Relaxed structures from a DFT study of Zn on Al's site next to a vacancy of Al in AlN (P63mc)

They can include metastable forms and reference structures, such as a clean host or a free molecule. Learned potentials proposed many of the starting structures, and made any amorphous part.

A periodic cell (Al148N150Zn, net moment 2 μB), relaxed in r2SCAN:
299
Lattice="15.5355 0 0 -7.7677 13.4541 0 0 0 14.9367" pbc="T T T"
Al 0.01 1.8 0.006
Al 3.104 1.796 0.003
Al 6.199 1.802 0.006
Al 9.268 1.821 0.033
Al 12.483 1.814 0.032
Al -1.546 4.491 0.003
Al 1.554 4.484 0.003
Al 4.657 4.485 0.003
Al 7.759 4.493 0.004
Al 10.875 4.486 0.003
Al -3.109 7.176 0.001
Al -0.002 7.165 0.003
Al 3.106 7.163 0.006
Al 6.218 7.167 0.006
Al 9.321 7.176 0.001
Al 1.563 9.808 0.032
Al 4.661 9.799 0.037
Al -4.662 9.865 0.001
Al -1.555 9.865 0.003
Al 7.766 9.866 0
Al -6.206 12.557 0.006
Al -3.119 12.559 0.004
Al -0.05 12.589 0.034
Al 6.273 12.59 0.037
N 0.009 1.813 1.903
N 3.108 1.795 1.902
N 6.211 1.795 1.904
N 9.302 1.816 1.912
N 12.439 1.807 1.912
N -1.552 4.49 1.902
N 1.553 4.484 1.901
N 4.659 4.482 1.902
N 7.765 4.486 1.902
N 10.874 4.486 1.903
N -3.108 7.175 1.901
N -0.004 7.171 1.902
N 3.094 7.157 1.903
N 6.225 7.157 1.902
N 9.323 7.174 1.901
N 4.658 9.739 1.877
N 1.547 9.85 1.912
N -4.659 9.865 1.901
N -1.556 9.865 1.903
N 7.769 9.865 1.899
N -6.194 12.556 1.902
N -3.11 12.558 1.902
N -0.029 12.561 1.912
N 6.322 12.622 1.877
N 3.021 12.606 2.066
Al 1.552 0.896 2.49
Al 4.656 0.897 2.493
Al 7.762 0.9 2.509
Al 10.87 0.95 2.498
Al 13.997 0.898 2.505
Al 0.003 3.593 2.495
Al 3.105 3.588 2.492
Al 6.211 3.59 2.493
Al 9.315 3.605 2.5
Al 12.432 3.599 2.499
Al -1.557 6.28 2.494
Al 1.55 6.272 2.495
Al 4.66 6.279 2.49
Al 7.77 6.278 2.494
Al 10.874 6.282 2.492
Al -3.111 8.967 2.492
Al -0.008 8.959 2.499
Al 3.114 8.955 2.505
Al 6.213 8.96 2.493
Al 9.318 8.971 2.489
Al 1.505 11.637 2.498
Zn 4.677 11.65 2.471
Al -4.659 11.658 2.494
Al -1.572 11.656 2.5
Al 7.775 11.665 2.493
N 1.554 0.898 4.391
N 4.659 0.897 4.393
N 7.763 0.899 4.402
N 10.87 0.911 4.401
N 13.984 0.904 4.403
N -0.001 3.592 4.394
N 3.106 3.588 4.392
N 6.213 3.588 4.393
N 9.319 3.593 4.397
N 12.428 3.592 4.396
N -1.556 6.279 4.393
N 1.549 6.276 4.394
N 4.659 6.277 4.391
N 7.769 6.277 4.394
N 10.874 6.28 4.391
N -3.109 8.968 4.391
N -0.005 8.967 4.396
N 3.101 8.963 4.403
N 6.216 8.965 4.396
N 9.321 8.969 4.39
N -4.66 11.659 4.394
N -1.56 11.659 4.397
N 1.538 11.657 4.401
N 7.772 11.66 4.396
N 4.653 11.664 4.513
Al 0.002 1.796 4.982
Al 3.105 1.794 4.98
Al 6.208 1.797 4.984
Al 9.316 1.8 4.988
Al 12.432 1.796 4.986
Al -1.553 4.487 4.984
Al 1.553 4.484 4.983
Al 4.658 4.486 4.98
Al 7.764 4.488 4.985
Al 10.874 4.488 4.984
Al -3.109 7.176 4.982
Al -0.002 7.173 4.984
Al 3.105 7.172 4.982
Al 6.213 7.176 4.98
Al 9.32 7.177 4.981
Al -4.663 9.866 4.981
Al -1.558 9.864 4.984
Al 1.553 9.861 4.986
Al 4.659 9.867 4.983
Al 7.764 9.868 4.978
Al -6.216 12.557 4.98
Al -3.112 12.558 4.985
Al -0.009 12.558 4.988
Al 3.102 12.559 4.983
Al 6.213 12.557 4.983
N 0.003 1.798 6.881
N 3.107 1.795 6.88
N 6.21 1.796 6.882
N 9.317 1.799 6.887
N 12.426 1.797 6.886
N -1.554 4.486 6.883
N 1.553 4.484 6.882
N 4.659 4.483 6.88
N 7.765 4.485 6.883
N 10.873 4.487 6.882
N -3.108 7.176 6.882
N -0.002 7.174 6.882
N 3.104 7.17 6.881
N 6.214 7.171 6.88
N 9.321 7.175 6.881
N -4.661 9.866 6.881
N -1.557 9.866 6.882
N 1.549 9.866 6.886
N 4.659 9.854 6.893
N 7.769 9.865 6.88
N -6.211 12.559 6.88
N -3.109 12.558 6.883
N -0.007 12.558 6.887
N 3.091 12.566 6.894
N 6.224 12.563 6.893
Al 4.658 11.661 7.443
Al 1.554 0.897 7.468
Al 4.658 0.898 7.471
Al 7.763 0.899 7.468
Al 10.871 0.9 7.471
Al 13.985 0.9 7.465
Al 0 3.589 7.47
Al 3.106 3.588 7.47
Al 6.211 3.589 7.471
Al 9.319 3.593 7.47
Al 12.427 3.591 7.469
Al -1.555 6.279 7.471
Al 1.552 6.277 7.47
Al 4.66 6.277 7.468
Al 7.767 6.279 7.469
Al 10.873 6.28 7.471
Al -3.11 8.969 7.471
Al -0.004 8.968 7.469
Al 3.106 8.964 7.465
Al 6.216 8.966 7.465
Al 9.32 8.969 7.468
Al -4.662 11.66 7.469
Al -1.559 11.659 7.47
Al 1.549 11.661 7.471
Al 7.771 11.66 7.465
N 1.554 0.898 9.368
N 4.659 0.897 9.371
N 7.763 0.899 9.366
N 10.873 0.9 9.376
N 13.984 0.903 9.364
N -0.001 3.589 9.37
N 3.106 3.587 9.37
N 6.213 3.588 9.371
N 9.32 3.591 9.369
N 12.427 3.592 9.367
N -1.555 6.279 9.371
N 1.551 6.277 9.37
N 4.66 6.277 9.368
N 7.769 6.278 9.369
N 10.874 6.279 9.371
N -3.108 8.969 9.371
N -0.005 8.967 9.367
N 3.103 8.963 9.364
N 6.219 8.965 9.364
N 9.323 8.968 9.368
N -4.66 11.659 9.369
N -1.558 11.658 9.369
N 1.55 11.66 9.376
N 4.659 11.66 9.36
N 7.773 11.658 9.364
Al 9.315 1.798 9.948
Al 12.433 1.799 9.945
Al 1.551 9.859 9.945
Al 4.661 9.86 9.935
Al -0.008 12.56 9.948
Al 3.109 12.555 9.94
Al 6.22 12.559 9.935
Al 0.002 1.795 9.955
Al 3.106 1.794 9.959
Al 6.21 1.795 9.959
Al -1.553 4.486 9.958
Al 1.553 4.484 9.958
Al 4.659 4.485 9.959
Al 7.766 4.486 9.958
Al 10.874 4.486 9.958
Al -3.108 7.176 9.959
Al -0.001 7.174 9.958
Al 3.106 7.172 9.955
Al 6.214 7.173 9.954
Al 9.321 7.176 9.958
Al -4.662 9.866 9.958
Al -1.556 9.865 9.958
Al 7.769 9.865 9.952
Al -6.213 12.557 9.954
Al -3.11 12.557 9.958
N 9.313 1.795 11.846
N 12.434 1.796 11.842
N 1.554 9.86 11.842
N 4.659 9.856 11.832
N -0.006 12.563 11.846
N 6.222 12.563 11.832
N 0.003 1.796 11.855
N 3.107 1.794 11.859
N 6.212 1.795 11.86
N -1.554 4.485 11.858
N 1.553 4.484 11.858
N 4.659 4.484 11.859
N 7.766 4.484 11.858
N 10.874 4.483 11.86
N -3.108 7.175 11.859
N -0.001 7.175 11.858
N 3.106 7.171 11.855
N 6.214 7.171 11.853
N 9.321 7.175 11.858
N -4.66 9.866 11.858
N -1.552 9.867 11.86
N 7.768 9.865 11.85
N -6.211 12.559 11.853
N -3.108 12.558 11.858
N 3.109 12.555 11.87
Al 1.554 0.896 12.446
Al 4.658 0.897 12.447
Al 7.764 0.898 12.443
Al 10.876 0.9 12.399
Al 13.985 0.897 12.435
Al 0.001 3.588 12.446
Al 3.106 3.588 12.448
Al 6.212 3.589 12.447
Al 9.319 3.588 12.444
Al 12.43 3.587 12.444
Al -1.554 6.278 12.446
Al 1.553 6.277 12.446
Al 4.661 6.278 12.446
Al 7.767 6.279 12.445
Al 10.874 6.278 12.448
Al -3.108 8.969 12.448
Al 0.001 8.968 12.444
Al 3.108 8.966 12.435
Al 6.215 8.966 12.436
Al 9.32 8.97 12.447
Al -4.662 11.66 12.445
Al -1.556 11.661 12.444
Al 1.551 11.657 12.399
Al 4.672 11.653 12.394
Al 7.77 11.66 12.436
N 1.555 0.897 14.348
N 4.657 0.897 14.349
N 7.757 0.902 14.349
N 13.99 0.907 14.333
N 10.872 1.139 14.278
N 0.001 3.591 14.346
N 3.106 3.588 14.348
N 6.212 3.59 14.349
N 9.314 3.598 14.346
N 12.434 3.596 14.347
N -1.556 6.279 14.346
N 1.551 6.275 14.346
N 4.661 6.276 14.348
N 7.77 6.277 14.344
N 10.875 6.278 14.348
N -3.107 8.969 14.348
N -0.005 8.959 14.347
N 3.102 8.956 14.333
N 6.227 8.952 14.33
N 9.323 8.968 14.346
N 1.342 11.54 14.278
N 4.891 11.526 14.264
N -4.659 11.658 14.344
N -1.567 11.661 14.346
N 7.789 11.656 14.33

A periodic cell (Al148N150Zn, charge -1, net moment 3 μB), relaxed in r2SCAN:
299
Lattice="15.5355 0 0 -7.7677 13.4541 0 0 0 14.9367" pbc="T T T"
Al -0.001 1.794 0.001
Al 3.105 1.794 0.001
Al 6.212 1.792 0.002
Al 9.32 1.791 0.003
Al 12.427 1.793 0.002
Al -1.554 4.484 0
Al 1.552 4.484 0.001
Al 4.657 4.483 0
Al -0.001 7.176 0.002
Al 3.104 7.176 0.002
Al -1.554 9.867 0.003
Al 1.552 9.866 0.003
Al 4.656 9.868 0.003
Al -6.216 12.559 0
Al -3.108 12.558 0.002
Al -0.001 12.557 0.003
Al 3.105 12.557 0.003
Al 6.212 12.558 0.002
N -0.001 1.794 1.901
N 3.105 1.794 1.9
N 6.213 1.791 1.899
N 9.32 1.789 1.898
N 12.428 1.793 1.9
N -1.553 4.484 1.898
N 1.552 4.484 1.9
N 4.656 4.483 1.894
N 7.765 4.483 1.888
N 10.877 4.481 1.891
N -3.104 7.177 1.893
N 0 7.176 1.9
N 3.103 7.177 1.899
N 6.21 7.176 1.888
N 9.32 7.176 1.871
N -4.659 9.87 1.893
N -1.552 9.868 1.9
N 1.552 9.867 1.902
N 4.655 9.869 1.898
N 7.765 9.871 1.891
N -6.215 12.559 1.898
N -3.107 12.558 1.9
N -0.001 12.557 1.902
N 3.105 12.557 1.901
N 6.212 12.559 1.9
Al 1.553 0.897 2.492
Al 4.66 0.898 2.492
Al 7.766 0.898 2.493
Al 10.873 0.897 2.492
Al 13.981 0.897 2.492
Al -0.001 3.589 2.492
Al 3.108 3.589 2.493
Al 6.213 3.59 2.486
Al 9.319 3.589 2.481
Al 12.427 3.588 2.488
Al -1.555 6.279 2.488
Al 1.554 6.279 2.492
Al 4.661 6.278 2.486
Al 7.768 6.28 2.481
Al 10.87 6.279 2.472
Al -3.109 8.969 2.484
Al -0.001 8.969 2.492
Al 3.107 8.969 2.493
Al 6.213 8.968 2.481
Al 9.319 8.967 2.472
Al -4.662 11.66 2.488
Al -1.555 11.661 2.492
Al 1.552 11.661 2.493
Al 4.659 11.66 2.492
Al 7.767 11.66 2.488
N 1.553 0.898 4.391
N 4.659 0.897 4.39
N 7.767 0.898 4.391
N 10.875 0.896 4.389
N 13.982 0.898 4.39
N -0.001 3.588 4.391
N 3.105 3.588 4.391
N 6.208 3.586 4.376
N 9.325 3.584 4.37
N 12.431 3.586 4.386
N -1.551 6.277 4.384
N 1.552 6.278 4.39
N 4.655 6.275 4.376
N 7.768 6.28 4.373
N 10.881 6.275 4.364
N -3.106 8.971 4.381
N 0 8.97 4.39
N 3.106 8.969 4.391
N 6.212 8.976 4.37
N 9.32 8.978 4.364
N -4.661 11.665 4.384
N -1.554 11.661 4.39
N 1.552 11.661 4.391
N 4.659 11.662 4.389
N 7.767 11.665 4.386
Al -0.001 1.794 4.981
Al 3.107 1.795 4.982
Al 6.213 1.801 4.984
Al 9.321 1.8 4.982
Al 12.427 1.795 4.98
Al -1.556 4.486 4.98
Al 1.554 4.485 4.982
Al 4.665 4.488 4.981
Al 7.768 4.485 4.988
Al 10.869 4.486 4.967
Al -3.11 7.174 4.97
Al -0.001 7.174 4.98
Al 3.112 7.173 4.984
Al 6.214 7.177 4.988
Al 9.324 7.178 4.97
Al -4.664 9.866 4.97
Al -1.556 9.866 4.979
Al 1.554 9.866 4.982
Al 4.665 9.864 4.982
Al 7.765 9.862 4.967
Al -6.215 12.556 4.98
Al -3.109 12.558 4.98
Al -0.001 12.56 4.982
Al 3.107 12.558 4.981
Al 6.214 12.556 4.98
N 7.771 4.376 6.84
N 6.121 7.234 6.84
N 9.421 7.234 6.825
N -0.001 1.794 6.881
N 3.103 1.794 6.882
N 6.203 1.78 6.881
N 9.331 1.777 6.88
N 12.43 1.793 6.88
N -1.554 4.484 6.881
N 1.551 4.483 6.882
N 4.659 4.484 6.882
N 10.875 4.479 6.863
N -3.087 7.179 6.864
N -0.001 7.175 6.879
N 3.089 7.174 6.881
N -4.648 9.884 6.864
N -1.552 9.868 6.879
N 1.551 9.868 6.88
N 4.651 9.885 6.88
N 7.762 9.871 6.863
N -6.216 12.558 6.881
N -3.108 12.558 6.879
N -0.001 12.556 6.88
N 3.106 12.558 6.88
N 6.214 12.56 6.88
Al 10.867 6.289 7.439
Al 9.326 8.959 7.439
Al 1.552 0.896 7.47
Al 4.658 0.895 7.468
Al 7.767 0.901 7.464
Al 10.877 0.895 7.468
Al 13.982 0.898 7.468
Al -0.002 3.588 7.47
Al 3.111 3.591 7.47
Al 6.226 3.59 7.465
Al 9.313 3.586 7.461
Al 12.42 3.592 7.466
Al -1.555 6.281 7.468
Al 1.55 6.278 7.468
Al 4.668 6.289 7.465
Zn 7.805 6.301 7.5
Al -3.112 8.968 7.458
Al -0.001 8.969 7.466
Al 3.109 8.968 7.464
Al 6.208 8.965 7.461
Al -4.66 11.659 7.468
Al -1.555 11.661 7.466
Al 1.553 11.661 7.467
Al 4.659 11.664 7.468
Al 7.766 11.652 7.466
N 11.058 6.174 9.308
N 9.322 9.182 9.308
N 1.552 0.897 9.371
N 4.656 0.895 9.37
N 7.766 0.892 9.369
N 10.877 0.891 9.371
N 13.982 0.898 9.369
N -0.002 3.588 9.371
N 3.106 3.588 9.372
N 6.208 3.57 9.374
N 9.324 3.566 9.372
N 12.43 3.576 9.37
N 7.593 6.179 9.437
N -1.541 6.282 9.371
N 1.549 6.277 9.37
N 4.642 6.283 9.374
N -3.096 8.977 9.365
N 0.001 8.971 9.369
N 3.101 8.972 9.369
N 6.196 8.984 9.372
N -4.653 11.671 9.371
N -1.552 11.662 9.369
N 1.552 11.66 9.369
N 4.656 11.667 9.371
N 7.758 11.669 9.37
Al -0.001 1.794 9.958
Al 3.106 1.795 9.957
Al 6.21 1.787 9.957
Al 9.322 1.782 9.958
Al 12.428 1.788 9.959
Al 7.777 4.44 9.989
Al -1.559 4.487 9.956
Al 1.553 4.484 9.957
Al 4.668 4.49 9.955
Al 10.859 4.453 9.978
Al -3.086 7.2 9.977
Al 0.005 7.178 9.96
Al 3.098 7.177 9.957
Al 6.179 7.208 9.989
Al -4.629 9.874 9.977
Al -1.547 9.871 9.957
Al 1.552 9.868 9.957
Al 4.65 9.874 9.958
Al 7.732 9.869 9.977
Al -6.216 12.553 9.956
Al -3.103 12.561 9.96
Al 0 12.557 9.957
Al 3.104 12.556 9.96
Al 6.208 12.561 9.959
N -0.002 1.794 11.859
N 3.105 1.793 11.859
N 6.21 1.785 11.86
N 9.321 1.785 11.861
N 12.428 1.79 11.86
N -1.555 4.484 11.858
N 1.551 4.485 11.859
N 4.658 4.484 11.861
N 7.766 4.454 11.882
N 10.875 4.47 11.867
N -3.097 7.181 11.865
N 0 7.177 11.86
N 3.097 7.178 11.86
N 6.186 7.191 11.882
N -4.652 9.874 11.865
N -1.553 9.868 11.859
N 1.55 9.868 11.859
N 4.652 9.872 11.861
N 7.754 9.875 11.867
N -6.216 12.558 11.858
N -3.106 12.558 11.86
N -0.001 12.555 11.859
N 3.104 12.556 11.86
N 6.21 12.56 11.86
N 9.319 7.175 12.013
Al 1.552 0.897 12.446
Al 4.658 0.896 12.449
Al 7.766 0.895 12.448
Al 10.874 0.894 12.449
Al 13.981 0.897 12.449
Al -0.001 3.588 12.446
Al 3.106 3.588 12.445
Al 12.43 3.584 12.449
Al -1.551 6.278 12.449
Al 1.55 6.278 12.449
Al 7.754 6.271 12.404
Al 10.876 6.275 12.424
Al -0.001 8.97 12.449
Al 3.103 8.97 12.448
Al 9.318 8.974 12.424
Al -4.661 11.664 12.449
Al -1.554 11.66 12.449
Al 1.551 11.66 12.449
Al 4.657 11.662 12.449
Al 7.764 11.665 12.449
Al 6.208 3.579 12.452
Al 9.321 3.579 12.46
Al 4.649 6.279 12.452
Al -3.107 8.97 12.455
Al 6.206 8.975 12.46
N 1.552 0.898 14.347
N 4.658 0.896 14.348
N 7.766 0.894 14.348
N 10.875 0.895 14.349
N 13.981 0.898 14.349
N -0.001 3.587 14.347
N 3.103 3.586 14.346
N 6.206 3.581 14.35
N 12.432 3.583 14.347
N -1.55 6.277 14.348
N 1.55 6.278 14.348
N 4.65 6.276 14.35
N 7.753 6.271 14.334
N 10.887 6.271 14.343
N -0.001 8.97 14.349
N 3.103 8.97 14.348
N 9.32 8.985 14.343
N -4.661 11.665 14.348
N -1.554 11.661 14.349
N 1.552 11.66 14.349
N 4.658 11.662 14.349
N 7.765 11.667 14.347
N 9.323 3.581 14.354
N -3.105 8.971 14.351
N 6.208 8.975 14.354
Al 7.764 4.485 14.927
Al 10.876 4.483 14.932
Al -3.107 7.174 14.932
Al 6.212 7.173 14.927
Al 9.316 7.174 14.894
Al -4.663 9.868 14.932
Al 7.766 9.87 14.932

A periodic cell (Al148N150Zn, charge -2, net moment 2 μB), relaxed in r2SCAN:
299
Lattice="15.5355 0 0 -7.7677 13.4541 0 0 0 14.9367" pbc="T T T"
Al 9.318 1.804 0.001
Al 12.42 1.801 -0.001
Al -1.553 4.487 0.003
Al 4.657 4.484 0.005
Al 7.763 4.491 0.004
Al -3.108 7.177 0
Al 6.216 7.17 0.004
Al 9.32 7.176 0.002
Al -4.661 9.866 0
Al 4.667 9.86 0.001
Al 6.215 12.548 -0.001
Al -6.213 12.558 0.003
N -0.002 1.794 1.902
N 3.102 1.795 1.901
N 6.206 1.8 1.902
N 9.317 1.803 1.908
N 12.431 1.8 1.906
N -1.553 4.485 1.905
N 1.551 4.481 1.901
N 4.656 4.483 1.906
N 7.763 4.489 1.907
N 10.874 4.488 1.903
N -3.109 7.175 1.903
N -0.004 7.166 1.9
N 3.107 7.167 1.902
N 6.215 7.171 1.907
N 9.32 7.176 1.904
N 1.551 9.847 1.894
N -4.663 9.866 1.903
N -1.559 9.864 1.899
N 4.666 9.859 1.908
N 7.769 9.865 1.903
N -6.215 12.559 1.905
N -3.118 12.56 1.9
N -0.018 12.566 1.894
N 6.22 12.557 1.906
N 3.11 12.56 2.033
Al 1.55 0.897 2.49
Al 4.658 0.897 2.486
Al 7.767 0.897 2.479
Al 10.872 0.893 2.49
Al 13.976 0.894 2.486
Al -0.002 3.586 2.49
Al 3.104 3.587 2.491
Al 6.211 3.588 2.491
Al 9.319 3.588 2.489
Al 12.427 3.587 2.489
Al -1.555 6.278 2.489
Al 1.552 6.278 2.486
Al 4.658 6.278 2.491
Al 7.767 6.279 2.493
Al 10.874 6.279 2.49
Al -3.107 8.971 2.486
Al -0.001 8.967 2.477
Al 3.105 8.97 2.479
Al 6.213 8.969 2.489
Al 9.32 8.97 2.49
Al -4.662 11.661 2.489
Al -1.556 11.662 2.477
Al 1.55 11.659 2.46
Al 4.655 11.661 2.49
Al 7.765 11.661 2.489
N 1.553 0.898 4.391
N 4.656 0.898 4.388
N 7.763 0.899 4.384
N 10.873 0.914 4.401
N 13.982 0.898 4.39
N -0.001 3.588 4.391
N 3.105 3.587 4.392
N 6.212 3.589 4.391
N 9.318 3.595 4.39
N 12.428 3.593 4.391
N -1.556 6.278 4.39
N 1.551 6.276 4.388
N 4.66 6.277 4.391
N 7.768 6.28 4.393
N 10.874 6.28 4.391
N -3.11 8.968 4.387
N -0.006 8.964 4.381
N 3.106 8.966 4.384
N 6.218 8.965 4.39
N 9.322 8.969 4.391
N -4.663 11.66 4.39
N -1.562 11.659 4.381
N 1.535 11.651 4.382
N 4.674 11.651 4.401
N 7.772 11.659 4.391
Al 3.099 12.553 4.941
Al -0.002 1.793 4.98
Al 3.107 1.793 4.982
Al 6.213 1.792 4.977
Al 9.317 1.796 4.974
Al 12.426 1.796 4.977
Al -1.555 4.486 4.98
Al 1.552 4.486 4.982
Al 4.659 4.485 4.982
Al 7.766 4.485 4.98
Al 10.873 4.485 4.979
Al -3.107 7.177 4.98
Al -0.001 7.178 4.977
Al 3.104 7.177 4.977
Al 6.213 7.175 4.98
Al 9.321 7.176 4.981
Al -4.66 9.867 4.98
Al -1.553 9.868 4.972
Al 1.549 9.867 4.969
Al 4.66 9.863 4.974
Al 7.767 9.866 4.979
Al -6.214 12.557 4.98
Al -3.107 12.557 4.977
Al -0.003 12.554 4.969
Al 6.214 12.556 4.977
N 0.001 1.795 6.879
N 3.107 1.794 6.882
N 6.21 1.795 6.873
N 9.315 1.799 6.869
N 12.432 1.798 6.875
N -1.553 4.487 6.879
N 1.553 4.486 6.882
N 4.659 4.484 6.88
N 7.765 4.486 6.878
N 10.874 4.487 6.877
N -3.108 7.177 6.879
N 0 7.175 6.875
N 3.105 7.173 6.873
N 6.213 7.174 6.878
N 9.321 7.176 6.88
N -4.661 9.867 6.879
N -1.555 9.866 6.868
N 1.551 9.863 6.864
N 4.662 9.86 6.869
N 7.768 9.865 6.877
N -6.213 12.558 6.879
N -3.108 12.558 6.875
N -0.005 12.558 6.864
N 3.102 12.555 6.856
N 6.219 12.559 6.875
Al 10.869 0.894 7.448
Al 4.655 11.658 7.448
Al 1.553 0.897 7.472
Al 4.664 0.895 7.475
Al 7.767 0.892 7.469
Al 13.98 0.897 7.467
Al -0.001 3.589 7.472
Al 3.106 3.588 7.474
Al 6.213 3.584 7.472
Al 9.319 3.586 7.468
Al 12.427 3.588 7.469
Al -1.551 6.282 7.473
Al 1.552 6.284 7.475
Al 4.656 6.281 7.472
Al 7.766 6.278 7.471
Al 10.876 6.279 7.472
Al -3.102 8.973 7.472
Al 0.002 8.975 7.473
Al 3.101 8.972 7.469
Al 6.211 8.97 7.468
Al 9.322 8.971 7.471
Al -4.657 11.662 7.473
Al -1.549 11.661 7.473
Al 1.547 11.657 7.467
Al 7.767 11.66 7.469
N 10.87 0.903 9.34
N 4.663 11.654 9.34
N 1.552 0.897 9.37
N 4.662 0.896 9.372
N 7.769 0.903 9.35
N 13.98 0.897 9.363
N -0.001 3.588 9.37
N 3.105 3.588 9.371
N 6.213 3.589 9.367
N 9.321 3.594 9.364
N 12.427 3.591 9.364
N -1.554 6.28 9.368
N 1.553 6.281 9.372
N 4.66 6.278 9.367
N 7.768 6.28 9.368
N 10.875 6.28 9.37
N -3.109 8.969 9.369
N -0.006 8.972 9.356
N 3.112 8.969 9.35
N 6.219 8.967 9.364
N 9.322 8.97 9.37
N -4.661 11.661 9.368
N -1.555 11.655 9.356
N 1.549 11.658 9.357
N 7.769 11.659 9.364
Al 3.09 12.548 9.924
Al -0.005 1.792 9.962
Al 3.11 1.792 9.964
Al 6.224 1.787 9.972
Al 9.315 1.789 9.952
Al 12.419 1.79 9.952
Al -1.556 4.487 9.961
Al 1.552 4.49 9.964
Al 4.661 4.486 9.962
Al 7.766 4.483 9.959
Al 10.873 4.484 9.961
Al -3.105 7.179 9.962
Al 0.002 7.191 9.973
Al 3.105 7.189 9.972
Al 6.211 7.176 9.959
Al 9.321 7.176 9.96
Al -4.657 9.868 9.962
Al -1.544 9.873 9.966
Al 1.556 9.878 10.024
Al 4.653 9.864 9.952
Al 7.765 9.866 9.961
Al -6.214 12.555 9.961
Al -3.093 12.552 9.973
Al 0.01 12.555 10.024
Al 6.205 12.552 9.952
N 9.308 1.817 11.843
N 12.433 1.809 11.844
N 1.568 9.695 11.83
N 4.674 9.845 11.843
N 6.229 12.555 11.844
N -0.142 12.657 11.83
N 3.325 12.684 11.777
N -0.004 1.793 11.86
N 3.103 1.794 11.862
N 6.197 1.831 11.864
N -1.558 4.481 11.858
N 1.551 4.482 11.862
N 4.659 4.485 11.86
N 7.765 4.495 11.858
N 10.872 4.489 11.861
N 3.13 7.144 11.864
N -3.114 7.174 11.861
N -0.021 7.152 11.864
N 6.22 7.169 11.858
N 9.321 7.176 11.86
N -4.666 9.863 11.861
N -1.562 9.862 11.861
N 7.769 9.863 11.861
N -6.22 12.556 11.858
N -3.138 12.552 11.864
Al 1.551 0.895 12.447
Al 4.67 0.892 12.442
Al 7.762 0.886 12.443
Al 13.969 0.89 12.445
Al -0.004 3.588 12.447
Al 3.107 3.588 12.447
Al 1.553 6.291 12.442
Al -3.101 8.974 12.449
Al 0.024 8.989 12.442
Al 3.094 8.971 12.443
Al -1.525 11.673 12.442
Al 10.851 0.943 12.475
Al 6.211 3.597 12.452
Al 9.313 3.591 12.452
Al 12.426 3.59 12.453
Al -1.558 6.276 12.451
Al 4.666 6.272 12.452
Al 7.769 6.28 12.451
Al 10.873 6.28 12.451
Al 6.212 8.962 12.452
Al 9.321 8.969 12.451
Al 4.687 11.618 12.475
Al -4.666 11.659 12.451
Al 7.768 11.659 12.453
N 1.552 0.898 14.35
N 4.654 0.901 14.35
N 13.981 0.897 14.347
N 10.87 1.03 14.32
N -0.001 3.587 14.35
N 1.553 6.273 14.35
N 4.773 11.591 14.32
N 7.756 0.927 14.355
N 3.105 3.588 14.35
N 6.208 3.599 14.355
N 9.308 3.612 14.352
N 12.437 3.606 14.352
N -1.561 6.273 14.353
N 4.667 6.269 14.355
N 7.769 6.28 14.352
N 10.872 6.282 14.352
N -0.021 8.941 14.352
N 3.127 8.945 14.355
N 6.228 8.947 14.352
N -3.113 8.967 14.352
N 9.322 8.967 14.352
N -4.67 11.658 14.353
N -1.589 11.658 14.352
N 7.788 11.66 14.352
N 1.475 11.616 14.548
Al -0.007 1.791 14.934
Al 3.105 1.794 14.934
Al 6.21 1.802 14.933
Al 1.552 4.484 14.934
Al 10.872 4.483 14.935
Al -0.006 7.168 14.931
Al 3.111 7.169 14.933
Al 1.552 9.821 14.898
Al -1.549 9.87 14.928
Al 7.765 9.866 14.935
Al -3.118 12.557 14.931
Al -0.041 12.58 14.898
Zn 3.126 12.569 14.914
